{"formula": "intermetallic TiAlCu3", "sg": "No. 166", "case": "R-3m ordering, 57% unlike pairs", "xc": "EAM (force field)", "remark": "doubtful: a label or description may not fit the structure that was computed", "energy measured from that of the R3m ordering with an unlike-pair fraction of 57% [meV/atom]": 3.204}